Within DFT-PBEsol, a neutral Mg-on-Hg antisite (next to 4 Te) in Hg2Mg4Se3Te3 (P3m1) (48-atom cell, from the pure elements) is found to have a defect formation energy of -1.39 eV.
V$_{\mathrm{N}}^{0}$ in trigonal InGaNAs (P3m1) (36-atom cell, from the pure elements) was studied in DFT (LDA) (remark: doubtful: it includes the strain energy of another functional's geometry), where its defect formation energy equals 1.54 eV.